Calculated properties

At the r2SCAN+rVV10 level, the reaction Hf-N + NH3 → Hf-NH2 + H-N of one molecule with one Hf-N bond in amorphous Hf2Si2O5N2 (lowest found in a search over such bonds) (remark: barely checked against measurements; a learned potential made the glass; probably about 0.2 eV too low, to judge by coupled cluster on molecules; the search is unsure in glasses with a metal; the attacked bond doesn't fully break; a higher saddle may lie on the way) shows a TS energy (relative to the isolated molecule and bare glass) of -0.31 eV.